| Compound | System | Theory | Remark | Final-state (screening) part of the O 1s shift (relative to the substrate's own line) [eV] |
|---|---|---|---|---|
| hydroxylated wurtzite ZnO(0001), with 5.6 bridging OH per nm² | surface O atom (bonded to H and Zn, and to Si of the adsorbate; donating an H bond to O; 0.6 Å above the adsorbate-free surface's top heavy atom) beside intact adsorbed SiH2I2, coverage 0.92 per nm² | r²SCAN ΔSCF on r²SCAN+rVV10 geometries | its lab check passed, but had no case like this; the slab has an unscreened polarization field; at best metastable, as a reacted form is lower; a bond of the surface opens | 1.05 |